DFT results

HfO2 (hafnium oxide) (space group Pca21), vacancy–yttrium complex (VO–YHf), charge +2, spin 1/2, on the O site with 3 Hf at a mean 2.10 Å, about C1 symmetry, nucleus: O with 3 Hf at 2.03 to 2.18 Å, 4.95 Å from the atom with the most spin / r2SCAN on HSE06 geometries (remark: the electron may be partly the host's own) / ¹⁷O nuclear quadrupole coupling e²Qq/h 1.62 MHz / site spin magnetisation (Voronoi-cell integration) 0.031 electrons